First-principles data

According to SG4, the (100) surface of Ni6SiS2 (I4mm) (6.9 Å film) has a work function of 4.65 eV.

At the DFT-r2SCAN level, a cadmium dopant on an indium site in Ga2In4LaPd (P4/mmm, no. 123) (1 in 16) shows a density of states within about 0.4 eV of the Fermi level of 0.291 states/eV per atom.

At the DFT-HSE06 level, a zinc dopant on a platinum site (site 2 of 3) in tetragonal AlPt3 (P4/mbm, no. 127) (1 in 24) shows a density of states within about 0.4 eV of the Fermi level of 0.352 states/eV per atom.

According to DFT-r2SCAN, a (100)-oriented Al4CoRu3 surface (I4/mmm, no. 139) (4.2 Å film) has a density of states within about 0.2 eV of the Fermi level of 0.685 states/eV per atom, a spin polarisation near the Fermi level of -16.84 % and a largest spin moment on one atom of 1.711 μB.

At the DFT-HSE06 level, a (001)-oriented Br4Cs5H surface (I4/mmm, no. 139) (17.6 Å film) shows an ionization potential of 4.44 eV.

At the DFT-HSE06 level, W substituting for Nb in NbV2 (Fd-3m) (1 in 8) shows a density of states within about 0.4 eV of the Fermi level of 0.950 states/eV per atom.

According to DFT-PBEsol, a (100)-oriented AuBr4Cl2CuRb2 surface (I4/mmm, no. 139) (7.4 Å film) has an electron affinity of 5.05 eV.

At the SevenNet-0 (machine-learned potential) level, a (100)-oriented SeTi2 surface (C2/m, no. 12) (6.9 Å film) shows a surface energy of 0.74 J/m².

According to DFT-HSE06, a hafnium dopant on a lanthanum site in lanthanum lutetium oxide (Pnma, no. 62) (1 in 8) has a substitution energy of 3.23 eV.

At the rVV10 level, a sulfur dopant on a nitrogen site in Ca3NZn (Pm-3m, no. 221) (1 in 8) shows a density of states within about 0.4 eV of the Fermi level of 0.668 states/eV per atom.

At the AM05 level, a niobium dopant on a selenium site in Li4O5Se (C2/c, no. 15) (1 in 4) (remark: doubtful: the moment doesn't fit the electron count, so bands are partly filled on this k-mesh) shows a net spin moment of the cell of 0.754 μB and a largest spin moment on one atom of 0.087 μB.

According to PET-OMat-S (machine-learned potential), a beryllium dopant on a silicon site (site 3 of 3) in barium disilicide (Pnma, no. 62) (1 in 16) has a substitution energy of 1.79 eV.